Relaxed structures from a DFT study of these cases, among others:
- the reaction O(surface) + 2 HF(g) → 2 F(surface) + H2O(g) on initially bare bixbyite In2O3(111), after replacing 0.6 O per nm² by 2 F each
- the reaction O(surface) + F2(g) → 2 F(surface) + 1/2 O2(g) on initially bare bixbyite In2O3(111), after replacing 0.6 O per nm² by 2 F each
- the reaction O(surface) + 2 HF(g) → 2 F(surface) + H2O(g) on initially bare bixbyite In2O3(111), after replacing 1.7 O per nm² by 2 F each
- the reaction O(surface) + F2(g) → 2 F(surface) + 1/2 O2(g) on initially bare bixbyite In2O3(111), after replacing 1.7 O per nm² by 2 F each
- the removal of one surface atom as InF3(g) on initially bare bixbyite In2O3(111), after replacing 1.7 O per nm² by 2 F each
- the reaction O(surface) + 2 HF(g) → 2 F(surface) + H2O(g) on initially bare bixbyite In2O3(111), after replacing 3.4 O per nm² by 2 F each
- the reaction O(surface) + F2(g) → 2 F(surface) + 1/2 O2(g) on initially bare bixbyite In2O3(111), after replacing 3.4 O per nm² by 2 F each
- the removal of one surface atom as InF3(g) on initially bare bixbyite In2O3(111), after replacing 3.4 O per nm² by 2 F each

They can include metastable forms and reference structures, such as a clean host or a free molecule. Learned potentials proposed many of the starting structures, and made any amorphous part.

The surface at one coverage (F24In48O60), relaxed in r2SCAN+rVV10 with the first 40 atoms held:
132
Lattice="14.3236 0 0 -7.1618 12.4046 0 0 0 27" pbc="T T F"
O -0.072 6.263 2
O 1.769 9.211 2
O -1.705 9.331 2
O 3.417 6.011 2.369
O -3.668 6.436 2.37
O 0.243 12.359 2.369
O 10.505 0.03 2.508
O 8.788 2.981 2.468
O 1.933 3.287 2.508
O 5.347 3.3 2.468
O 7.343 6.12 2.468
O 9.039 9.083 2.508
In -0.003 8.268 2.784
In 6.966 1.944 2.857
In 9.152 5.06 2.857
In 5.36 5.396 2.857
In -1.804 5.543 2.966
In 3.259 8.071 2.965
In -1.463 11.191 2.966
In 10.611 2.016 3.104
In 3.6 2.203 3.105
In 1.517 5.307 3.093
In 7.267 8.181 3.105
In -3.327 8.433 3.094
In 1.802 11.065 3.093
In 0.326 2.225 3.333
In -5.4 11.005 3.333
In 5.066 11.575 3.333
O 1.904 0.682 3.372
O 12.775 1.308 3.37
O 6.798 10.41 3.373
O 5.116 0.781 3.595
O 11.085 4.04 3.595
O 5.277 7.579 3.595
O -0.346 4.232 3.854
O 3.665 9.989 3.854
O -3.326 10.585 3.854
O 1.596 7.308 4.069
O -1.633 7.364 4.07
O 0.03 10.133 4.069
O 7.233 2.187 4.963
O 5.468 5.061 4.955
O 8.812 5.147 4.971
O 3.548 2.37 5.222
O 7.445 8.146 5.193
O 10.543 1.83 5.257
O 1.972 11.724 5.317
O 0.365 1.953 5.445
O 2.011 4.897 5.366
O -3.968 8.252 5.396
O -5.679 11.19 5.428
O 5.327 11.717 5.507
In 12.61 1.393 5.738
In 5.36 1.286 5.817
In 10.542 3.951 5.806
In 5.608 7.132 5.783
In 2.089 0.852 5.862
In 6.88 10.186 5.906
In 0.167 4.063 5.978
In 7.178 4.142 5.991
In -3.82 10.248 6.038
In 3.576 10.437 5.975
In 1.888 7.002 6.073
In -2.131 7.342 6.061
In 0.319 10.5 6.073
In 8.7 1.177 6.227
In 3.859 4.266 6.217
F -0.259 6.244 6.16
In 8.896 6.939 6.226
F -1.698 9.549 6.219
O 1.955 9.107 6.422
O -1.805 3.386 6.543
O 5.207 9.114 6.639
O -3.299 12.253 6.551
O 10.883 5.798 6.715
O 6.795 0.047 6.761
O 3.857 6.499 6.752
O 5.603 3.143 7.004
O 8.862 3.244 7.047
O 7.034 6.057 7.064
F 8.249 9.36 7.341
F 2.22 2.138 7.575
F 13.383 1.146 7.724
F -5.647 12.14 7.837
O 0.437 4.289 8.061
O -1.736 7.455 8.113
O 3.414 10.81 8.089
O 1.482 7.104 8.159
O -3.718 9.945 8.25
O 0.081 10.094 8.17
O 8.937 0.759 8.334
F 6.37 11.058 8.285
O 3.536 4.325 8.362
O 9.196 7.069 8.35
F 4.645 1.394 8.625
F 11.047 2.435 8.689
In 1.872 9.229 8.678
In -3.551 12.022 8.739
In -1.303 3.135 8.759
In 5.007 9.544 8.828
In -3.324 6.151 8.884
In 3.377 6.331 8.9
In -0.05 12.144 8.929
In -0.113 6.184 9.04
In 5.336 3.321 9.144
F 6.652 8.283 9.071
In -1.743 9.303 9.113
In 8.84 2.788 9.172
In 7.404 6.147 9.192
In 1.95 3.29 9.349
In 9 8.925 9.312
In 0.206 0.198 9.441
O 7.207 4.117 9.479
O 3.521 8.28 9.508
O -1.745 5.035 9.608
In 3.348 12.339 9.593
F 9.735 4.673 9.714
F 5.311 5.94 9.729
O -1.809 11.309 9.7
F 6.879 1.642 9.825
O 0.258 2.231 9.892
F 12.483 0.614 10.041
F 2.32 0.494 10.104
F 1.579 11.125 10.142
F 1.722 5.349 10.212
F -3.355 8.14 10.184
F -0.202 8.109 10.152
F 8.148 10.637 10.152
F 3.739 3.032 10.543
F 4.463 10.73 10.51
F 9.693 1.537 10.719
F 8.271 7.416 10.701

The surface at one coverage (F36In48O54), relaxed in r2SCAN+rVV10 with the first 40 atoms held:
138
Lattice="14.3236 0 0 -7.1618 12.4046 0 0 0 27" pbc="T T F"
O -0.072 6.263 2
O 1.769 9.211 2
O -1.705 9.331 2
O 3.417 6.011 2.369
O -3.668 6.436 2.37
O 0.243 12.359 2.369
O 10.505 0.03 2.508
O 8.788 2.981 2.468
O 1.933 3.287 2.508
O 5.347 3.3 2.468
O 7.343 6.12 2.468
O 9.039 9.083 2.508
In -0.003 8.268 2.784
In 6.966 1.944 2.857
In 9.152 5.06 2.857
In 5.36 5.396 2.857
In -1.804 5.543 2.966
In 3.259 8.071 2.965
In -1.463 11.191 2.966
In 10.611 2.016 3.104
In 3.6 2.203 3.105
In 1.517 5.307 3.093
In 7.267 8.181 3.105
In -3.327 8.433 3.094
In 1.802 11.065 3.093
In 0.326 2.225 3.333
In -5.4 11.005 3.333
In 5.066 11.575 3.333
O 1.904 0.682 3.372
O 12.775 1.308 3.37
O 6.798 10.41 3.373
O 5.116 0.781 3.595
O 11.085 4.04 3.595
O 5.277 7.579 3.595
O -0.346 4.232 3.854
O 3.665 9.989 3.854
O -3.326 10.585 3.854
O 1.596 7.308 4.069
O -1.633 7.364 4.07
O 0.03 10.133 4.069
O 7.209 2.107 5.029
O 5.447 5.074 4.963
O 8.8 5.131 4.969
O 10.485 1.857 5.209
O 3.478 2.377 5.22
O 7.455 8.151 5.226
O 0.287 1.881 5.449
O 1.927 4.878 5.409
O -3.922 8.331 5.441
O 5.399 11.726 5.446
O -5.632 11.197 5.477
F -1.225 11.708 5.486
O 1.89 11.681 5.539
In 5.288 1.314 5.808
In 10.506 3.968 5.82
In 5.592 7.133 5.849
In 6.925 10.184 5.798
In 2.033 0.881 5.931
In 12.529 1.351 5.899
In -3.672 10.405 5.93
In 0.124 3.94 6.021
In 7.131 4.105 6.002
In 3.667 10.587 5.985
In 1.774 6.937 6.092
In -2.066 7.38 6.084
F -0.013 8.237 6.128
In 0.293 10.344 6.091
In 3.802 4.305 6.221
In 8.94 6.943 6.221
In 8.772 1.22 6.329
F 2.257 9.064 6.294
F -0.469 5.932 6.352
O -1.884 3.334 6.605
O 5.229 9.251 6.63
O 10.849 5.838 6.733
F -1.855 9.648 6.695
O 3.805 6.523 6.758
O -3.408 12.357 6.772
O 5.474 3.182 7.032
O 7.091 6.006 7.039
O 8.797 3.251 7.09
F 6.665 0.673 7.335
F 11.239 0.589 7.435
F 2.194 2.172 7.599
F 7.76 9.474 7.685
F -0.446 1.505 7.941
O 0.349 4.184 8.141
F -3.893 9.891 8.074
F 3.056 10.742 8.073
F -5.721 12.037 8.122
O 1.473 7.192 8.194
O -1.749 7.447 8.189
O 0.246 10.232 8.195
F 6.095 11.52 8.178
O 3.363 4.402 8.334
O 8.848 0.768 8.444
O 9.168 7.257 8.352
F 3.77 8.512 8.739
F 10.787 2.982 8.765
In -1.488 3.203 8.824
In 5.551 9.626 8.762
In -3.398 6.217 8.896
F 6.157 7.685 8.902
In -3.713 12.172 8.935
F 4.649 1.457 9.028
In -0.136 6.136 8.987
In 3.303 6.394 9.025
In -1.719 9.33 9.004
In 5.145 3.487 9.176
In 7.476 6.065 9.173
In 1.726 9.15 9.232
In -0.042 12.161 9.216
In 8.698 2.803 9.274
In 10.555 0.107 9.448
In 1.889 3.304 9.402
O 7.074 4.075 9.485
In 8.929 9.003 9.528
O -1.906 11.272 9.566
In 0.059 0.28 9.653
O -1.821 5.114 9.652
F 9.439 4.958 9.764
F 12.329 1.165 9.882
F 5.063 5.703 9.907
F 2.119 1.141 9.984
F -3.376 8.291 10.13
F -0.15 8.346 10.148
F 7.127 9.949 10.103
F 4.469 10.86 10.149
F 7.011 1.557 10.213
F 1.529 5.315 10.223
F 0.069 2.593 10.264
F -4.694 10.819 10.279
F 1.654 11.069 10.296
F 3.615 3.295 10.649
F 2.507 7.761 10.587
F 9.746 1.605 10.726
F 8.106 7.413 10.697
F 7.116 12.251 11.524
